Computed values

r²SCAN run on TiCoAg [I4mm], at 7.5 GPa finished: volume = 13.8 Å³/atom
PET-OMat-S (machine-learned potential) run on Sn3SeTe2 [P-3m1, No. 164], P-3m1 configuration, 17% heteroatomic pairs finished: volume = 31.1 Å³/atom
optB86b-vdW run on CrCoTe [Cmcm, No. 63], pressurized to 4 GPa finished: volume = 16.8 Å³/atom
MS-B86bl run on Ti6Ga2O [Fm-3m] finished: volume = 15.0 Å³/atom